[r2SCAN with spin–orbit coupling] CaCuN (space group P4₂/mmc) (remark: The undoped crystal's own electrons and holes change the coefficient by 10 μV/K or more up to 10¹⁹ per cm³ at 600 K and up to 10²⁰ at 900 K, and the second set's often at heavier doping and lower temperature too. Those values, of which some even have their sign reversed, hang on the gap, and on giving electrons and holes the same relaxation time. r2SCAN usually makes a gap too narrow. HSE06 gives these bands a gap of 1.36 eV): S_undoped(300 K) with DOS scattering = -693 μV/K, S_undoped(600 K) with DOS scattering = -348 μV/K, S_undoped(900 K) with DOS scattering = -261 μV/K
[r²SCAN] Y₄Ti₂Nb₂O₁₅ (space group Imm2) (remark: has imaginary modes): ε_∞ = 5.46, refraction index = 2.34, Δn = 0.076, normal-incidence reflectivity from ε_∞ = 0.160, electronic dipole polarizability = 37.9 Å³ per formula unit, maximum polar LO phonon wavenumber = 764 1/cm
[HSE06 with spin–orbit coupling] Rb3Sc(OH)6 (space group R-3c), holes (remark: The holes are so heavy that they may hop rather than move in bands, which the calculation assumes): Seebeck coefficient (1e+18 cm⁻³ doping, 600 K) = 843 μV/K, Seebeck coefficient (1e+19 cm⁻³ doping, 600 K) = 644 μV/K, Seebeck coefficient (1e+20 cm⁻³ doping, 600 K) = 446 μV/K, Seebeck coefficient (1e+21 cm⁻³ doping, 600 K) = 248 μV/K
[r²SCAN] ordered K₀.₇₅Li₀.₂₅Si (space group Pnma): root-mean-square displacement of K along one axis at 298 K = 0.182 Å, root-mean-square displacement of Li along one axis at 298 K = 0.183 Å, root-mean-square displacement of Si along one axis at 298 K = 0.146 Å